Task: estimate the r2SCAN meta-GGA result for Rh$_{8}$Ir$_{2}$Pt (space group C2/m).
Answer: CIE L* 92, a* -1, CIELAB yellow-blue coordinate b* 3 and CIE 1976 a,b chroma 3

Task: estimate the r2SCAN meta-GGA result for Nd$_{2}$Ni$_{2}$Al (space group Immm).
Answer: CIE L* 81, a* -2, CIELAB yellow-blue coordinate b* 4 and CIE 1976 a,b chroma 4

Task: estimate the r2SCAN meta-GGA result for CaAgZn (space group Imm2).
Answer: CIE L* 88, a* -1, CIELAB yellow-blue coordinate b* 1 and CIE 1976 a,b chroma 2

Q: What does r2SCAN meta-GGA give for CaCo$_{3}$Si$_{2}$ (space group P6/mmm)?
A: The CIE L* is 77, the a* is -1, the CIELAB yellow-blue coordinate b* is 11 and the CIE 1976 a,b chroma is 11.

Q: What does r2SCAN meta-GGA give for CaNi$_{2}$Si (space group Pmmn)?
A: The CIE L* is 79, the a* is -1, the CIELAB yellow-blue coordinate b* is 8 and the CIE 1976 a,b chroma is 8.

Q: What does r2SCAN meta-GGA give for Ca$_{2}$Rh$_{2}$Zn$_{3}$Ga (space group Cm)?
A: The CIE L* is 81, the a* is 1, the CIELAB yellow-blue coordinate b* is 1 and the CIE 1976 a,b chroma is 1.

Task: estimate the r2SCAN meta-GGA result for CaYSn$_{2}$ (space group Pmc2$_{1}$).
Answer: CIE L* 72, a* 0.00, CIELAB yellow-blue coordinate b* -3 and CIE 1976 a,b chroma 3

Q: What does r2SCAN meta-GGA give for BaPt3Ge3 (space group Pm-3n)?
A: The CIE L* is 81, the a* is 1, the CIELAB yellow-blue coordinate b* is 2 and the CIE 1976 a,b chroma is 3.

Task: estimate the r2SCAN meta-GGA result for Y$_{3}$Pt$_{2}$ (space group R$\bar{3}$).
Answer: CIE L* 78, a* -2, CIELAB yellow-blue coordinate b* 11 and CIE 1976 a,b chroma 11

Task: estimate the r2SCAN meta-GGA result for Sc$_{4}$Rh$_{2}$PdIn (space group R$\bar{3}$m).
Answer: CIE L* 65, a* 5, CIELAB yellow-blue coordinate b* 1 and CIE 1976 a,b chroma 5

Q: What does r2SCAN meta-GGA give for Y$_{4}$CoIn$_{3}$ (space group P4/mmm)?
A: The CIE L* is 77, the a* is 1, the CIELAB yellow-blue coordinate b* is -5 and the CIE 1976 a,b chroma is 5.

Q: What does r2SCAN meta-GGA give for YIrAs (space group P$\bar{6}$2m)?
A: The CIE L* is 73, the a* is 3, the CIELAB yellow-blue coordinate b* is 5 and the CIE 1976 a,b chroma is 6.

Task: estimate the r2SCAN+rVV10 result for Sn$_{2}$SbTe$_{4}$ (space group Cmmm).
Answer: CIE L* 82, a* 1, CIELAB yellow-blue coordinate b* -4 and CIE 1976 a,b chroma 4

Q: What does r2SCAN meta-GGA give for Y3Pd2 (space group R-3)?
A: The CIE L* is 79, the a* is -2, the CIELAB yellow-blue coordinate b* is 9 and the CIE 1976 a,b chroma is 10.

Task: estimate the r2SCAN meta-GGA result for YRuPd$_{2}$Ga$_{4}$ (space group R$\bar{3}$m).
Answer: CIE L* 75, a* 2, CIELAB yellow-blue coordinate b* 2 and CIE 1976 a,b chroma 3

Q: What does r2SCAN meta-GGA give for YScRhIr (space group F$\bar{4}$3m)?
A: The CIE L* is 76, the a* is 6, the CIELAB yellow-blue coordinate b* is 23 and the CIE 1976 a,b chroma is 24.

Q: What does r2SCAN meta-GGA give for MgRuRhSn (space group F-43m)?
A: The CIE L* is 75, the a* is -3, the CIELAB yellow-blue coordinate b* is 5 and the CIE 1976 a,b chroma is 6.

Q: What does r2SCAN meta-GGA give for SrCuZn2Ga (space group Imm2)?
A: The CIE L* is 89, the a* is -4, the CIELAB yellow-blue coordinate b* is 4 and the CIE 1976 a,b chroma is 6.

Task: estimate the r2SCAN meta-GGA result for Sr$_{2}$CaPt$_{4}$Sn$_{3}$ (space group P$\bar{4}$m2).
Answer: CIE L* 78, a* -4, CIELAB yellow-blue coordinate b* 17 and CIE 1976 a,b chroma 18

Task: estimate the r2SCAN meta-GGA result for MgRh$_{7}$ (space group Fm$\bar{3}$m).
Answer: CIE L* 92, a* 0.00, CIELAB yellow-blue coordinate b* 5 and CIE 1976 a,b chroma 5

Q: What does r2SCAN meta-GGA give for SrCa$_{2}$LaCu (space group P4/mmm)?
A: The CIE L* is 84, the a* is -6, the CIELAB yellow-blue coordinate b* is 9 and the CIE 1976 a,b chroma is 10.

Q: What does r2SCAN meta-GGA give for Mg$_{15}$Sb (space group P$\bar{6}$m2)?
A: The CIE L* is 94, the a* is 0.00, the CIELAB yellow-blue coordinate b* is 0.00 and the CIE 1976 a,b chroma is 0.00.

Task: estimate the r2SCAN+rVV10 result for Y$_{2}$InP (space group R$\bar{3}$m).
Answer: CIE L* 71, a* -1, CIELAB yellow-blue coordinate b* 3 and CIE 1976 a,b chroma 3

Task: estimate the r2SCAN meta-GGA result for La2NiPt6Ge (space group C2/m).
Answer: CIE L* 81, a* 0.00, CIELAB yellow-blue coordinate b* 2 and CIE 1976 a,b chroma 2